DFT results

crystal; system; method; remark; s-orbital spin population in the atom's PAW sphere [electrons]
amorphous oxide of In and Zn in the atomic ratio 1:5; "H atom (neighbours Zn at 1.75 Å (which has 2 O), Zn at 1.87 Å (3 O); nearest O at 2.94 and 3.02 Å) at an O vacancy holding one H (charge 0; as H on metal; the missing O was bonded to 1 In and 3 Zn; nearest metals Zn at 1.7 Å, Zn at 2.0 Å, Zn at 2.2 Å, In at 2.7 Å and Zn at 3.2 Å)"; r2SCAN meta-GGA; a learned potential made the glass; 0.033